{"compound": "Cs2AuPCl6", "space_group": "P4/mmm", "method": "PET-OMAD-S (machine-learned potential)", "elastic stiffness constant C44 [GPa]": 9.49, "Poisson's ratio from the Hill-averaged bulk and shear moduli": 0.295, "polycrystalline longitudinal sound velocity [km s⁻¹]": 3.310, "polycrystalline shear wave velocity [km s⁻¹]": 1.784, "Debye temperature ΘD from the average sound velocity [K]": 198.8}
{"compound": "Tl2AgInCl6", "space_group": "P-3m1", "method": "MACE-MPA-0 (machine-learned potential)", "atomic volume [Å^3/atom]": 31}
{"compound": "ordered Sn0.5Si0.25Ge0.25Se2", "space_group": "Pmmm", "method": "PBEsol", "mass per unit volume [g/cc]": 5.383, "mean nearest-neighbour distance [Å]": 2.551, "unit-cell parameter a [Å]": 3.846, "unit-cell edge length b [Å]": 8.716, "lattice parameter c [Å]": 8.925, "Se-site bond distance averaged over the first neighbor shell [Å]": 2.607}
{"compound": "Ti4MoN5", "space_group": "C2/m", "system": "(001) plane strained biaxially by -3%", "method": "GFN1-xTB (tight binding)", "atomic volume [Å^3/atom]": 9}
{"compound": "Ruddlesden-Popper Ba2PbO4", "system": "+3.6% shear deformation between [001] and [110]", "method": "PBE", "remark": "doubtful", "shortest Ba nearest-neighbour distance [Å]": 2.546, "longest Ba bond length in the first coordination shell [Å]": 2.546}
{"compound": "Al6P5As", "space_group": "P3m1", "system": "(0001) plane strained biaxially by -1%", "method": "PBEsol", "atomic volume [Å^3/atom]": 21}
{"compound": "Au", "method": "PBE", "mean density of states in a window of roughly ±0.2 eV centred on EF [states/eV per atom]": 0.292, "average Fermi velocity [10⁵ m/s]": 13.30, "VRH shear modulus G [GPa]": 19.88, "Hill Young's modulus EH [GPa]": 56.94, "elastic stiffness constant C11 [GPa]": 155.3, "elastic stiffness constant C12 [GPa]": 132.3, "experiment": "shear modulus 27.9 GPa (fcc), Young's modulus 78 GPa (isotropic), C11 192.5 GPa (single crystal), C12 157 GPa (single crystal, 298 K, adiabatic)"}
{"compound": "ordered ZnS0.2Te0.8", "space_group": "R3m", "method": "LDA", "mass per unit volume [g/cc]": 5.693, "mean nearest-neighbour distance [Å]": 2.507, "unit-cell parameter a [Å]": 4.158, "lattice parameter c [Å]": 50.81, "average distance from the Zn site to its 4 nearest neighbors [Å]": 2.547}